Computed values

At the N12 level, Sr$_{2}$AlVO$_{6}$ (space group Fm$\bar{3}$m, #225) (remark: doubtful) shows an average electron effective mass of 1.28 m₀.
According to r2SCAN+D3(BJ)-ATM, BaCaBiSbO6 (space group R3) (remark: doubtful) has a m$_{h}$* (harmonic average over directions) of 1.267 m₀.
According to SevenNet-l3i5 (machine-learned potential), TaZr2TiN4 (space group Pmm2) has a softest optical mode frequency at q = 0 (negative if unstable) of 143.1 cm-1.
At the PBEsol level, CaBeF$_{4}$ (space group I4$_{1}$/a, #88) (+5.4% shear strain between [110] and [001]) shows an E$_{strained}$ − E$_{unstrained}$ of 4.295 meV per atom and a τ$_{shear}$ of 2.354 GPa.
According to r2SCAN, Cd$_{2}$Si$_{2}$P$_{3}$As (space group C2, #5) has a crystallographic density D$_{x}$ of 4.262 g/cm^3, a ⟨d$_{NN}$⟩ of 2.343 Å, a lattice parameter a of 12.00 Å, a b-axis lattice constant of 5.729 Å, a cell parameter along the c axis of 5.770 Å and a conventional-cell β of 118.2 °.
According to Stillinger-Weber (force field), CdHg3Zn2S6 (space group P3m1) has a c$_{44}$ of 26.06 GPa, a polycrystalline Poisson's ratio ν (Hill average) of 0.331, a v$_{L}$ (polycrystal) of 4.405 km/s, a polycrystalline shear wave velocity of 2.214 km/s and a Θ$_{D}$ (elastic) of 259.3 K.
At the rVV10 level, TiSn$_{3}$Se$_{8}$ (space group P2/m, #10) shows a softest optical mode frequency at q = 0 (negative if unstable) of -82.20 cm-1.
According to GW (G0W0 from HSE06), CsK$_{2}$Br$_{3}$ (space group Immm, #71) (at 2 GPa) has a calculated energy band gap of 7.35 eV.
According to PBEsol, W$_{2}$CuPt (space group P4/mmm, #123) (remark: doubtful) has a density of states within about 0.2 eV of the Fermi energy of 0.797 states/eV per atom and a ⟨v$_{F}$⟩ of 3.679 10⁵ m/s.
According to LDA, rhombohedral LaFeO3 (space group R-3c) (at 2.5 GPa) has a density of states within about 0.2 eV of the Fermi energy of 0.686 states/eV per atom, a DOS spin polarization near E$_{F}$ of -68.28 % and a highest spin magnetic moment among all atomic sites of 2.697 Bohr magnetons. Experiment gives LaFeO3 (Pnma) at ambient pressure an ordered moment of 4.6 μB (for Fe).
According to PBEsol+DMFT, Ti$_{6}$CdCu$_{2}$ (space group Fmmm, #69) has a highest long-lived on-site d-electron moment in the paramagnetic (PM) phase of 0.137 Bohr magnetons, an instantaneous d-shell moment (maximum over sites) of 1.692 Bohr magnetons and a quasi-particle mass in units of the bare band mass of 1.187.
According to PBEsol, MnPtNi$_{4}$ (space group Cmmm, #65) (+1.5% uniaxial strain along [100]) has a volume per atom of 11.6 Å^3/atom.
At the HSE06+D3 level, H3SBr (space group R3m) (-1.5% uniaxial strain along [1-100]) shows an average transverse strain of 0.941 %.
According to OFR2, NbRuP (space group F$\bar{4}$3m, #216) has a formation energy of -0.62 eV/atom.
At the optB88-vdW level, Pb3SnSeTe3 (space group P4/mmm) (+3% biaxial strain in the (001) plane) shows a volume per atom of 36.7 Å^3/atom.
According to r2SCAN+rVV10, MgC2 (space group P42/mnm) has a calculated energy band gap of 2.81 eV.
At the PBEsol level, ZrTi2N3 (space group P-6m2) shows a density of states within about 0.4 eV of the Fermi energy of 0.338 states/eV per atom, a G$_{Hill}$ of 146.5 GPa, a VRH Young's modulus of 374.0 GPa, a c$_{11}$ of 526.9 GPa, a c$_{12}$ of 156.1 GPa and a c$_{13}$ of 134.0 GPa.
According to LDA, ordered CdS$_{0.25}$Se$_{0.75}$ (space group R3m, #160) has a softest optical mode frequency at q = 0 (negative if unstable) of 27.83 cm-1.
According to r2SCAN, Cd$_{2}$SnSiAs$_{4}$ (space group I$\bar{4}$, #82) has a softest optical mode frequency at q = 0 (negative if unstable) of 47.19 cm-1.
According to Stillinger-Weber (force field), HgCd$_{3}$Se$_{3}$Te (space group P3m1, #156) (remark: without LO-TO splitting) has a top zone-centre optical mode of 253 cm-1.
At the PBEsol level, Zr$_{4}$Si$_{4}$Se$_{3}$S (space group I4mm, #107) shows a formation energy of -1.21 eV/atom.
According to HSE06, MgNi$_{3}$B (space group Pm$\bar{3}$m, #221) has a density of states within about 0.2 eV of the Fermi energy of 0.578 states/eV per atom.
According to HSE06, CaYAu$_{2}$Ge$_{2}$ (space group P$\bar{3}$m1, #164) has a calculated energy band gap of 0.00 eV.
At the r2SCAN level, InBiV$_{2}$O$_{8}$ (space group I$\bar{4}$m2, #119) (remark: doubtful: the cell and its end members may not have kept one structure) shows an E$_{mix}$ (ref. BiVO$_{4}$ and InVO$_{4}$, both I41/amd) of 28.61 meV per atom.